Task: estimate the DFT-PBEsol result for an ultrathin sheet of SnCuO2.
Answer: net magnetic moment μ 0.08 μB/atom

Q: What does WC give for a neutral Mg vacancy in Mg2HgZnO4 [Amm2] (32-atom cell)?
A: The total spin magnetic moment of the cell is 2 μ_B and the maximum local spin moment is 0.341 μ_B.

Task: estimate the r2SCAN+D3(BJ) result for an ultrathin sheet of GaInS2 [R3m] (2 layers thick).
Answer: calculated VBM–CBM gap 1.87 eV

Task: estimate the DFT-PBEsol result for a (10-10)-oriented surface of hcp Pd [P6_3/mmc] (t_film = 11.8 Å).
Answer: surface energy σ 1.74 J m⁻²
In experiments on Pd (fcc, Fm-3m), the mean surface energy is 2.1 J/m².

Q: What does DFT-PBEsol give for a (001)-oriented surface of pseudobrookite Ti2MgO5 (t_film = 5.0 Å)?
A: The calculated VBM–CBM gap is 2.73 eV.
Experiment gives bulk Ti2MgO5 (Cmcm) a band gap of 3.6 eV (298 K).

Q: What does WC give for a (11-20)-oriented surface of CdMgSe2 [R3m] (t_film = 4.3 Å) (remark: doubtful: it includes the strain energy of another functional's geometry)?
A: The surface energy σ is 0.35 J m⁻².

Q: What does PET-OMat-S+D3(BJ) (machine-learned potential) give for Bi_S (site 2 of 2) in Zn2SSe [R3m] (1 out of 8)?
A: The substitution energy E_sub is 3.63 eV.

Q: What does PET-MAD-S 1.6 (machine-learned potential) give for Ga2In3P3SbAs [Pm]?
A: The G_Hill is 30.92 GPa, the E_VRH is 79.23 GPa, the frequency of the highest optical mode at Γ in the computed cell is 350.1 cm-1 and the ΔH_mix relative to In3Ga2P3As2 (Cm) and In3Ga2P3Sb2 (Cm) is 2.723 meV/atom.

Task: estimate the DFT-r2SCAN result for Ni5Ir2CoSi8 [Pm].
Answer: ΔE_f -0.54 eV atom⁻¹

Task: estimate the r2SCAN+D3(BJ) result for Nb2PdS6 [C2/m].
Answer: lattice constant a 11.79 Å, b lattice parameter 3.271 Å, cell parameter along the c axis 9.927 Å, mass per unit volume 4.656 g/cm³, avg. NN distance r_NN 2.397 Å and lattice angle β of the conventional cell 115.5 °

Task: estimate the HSE06@PBE result for a (11-20)-oriented surface of SnGe2SeTe2 [P3m1] (t_film = 4.2 Å).
Answer: valence band maximum below the vacuum level 5.04 eV

Q: What does DFT-PBEsol give for a (100)-oriented surface of NiCo2Si6 [I4/mmm] (t_film = 5.6 Å) (remark: doubtful: the cells may differ in a second way, such as a distortion that only some of them made, so their differences needn't come from the stated change)?
A: The surface energy σ is 1.88 J m⁻².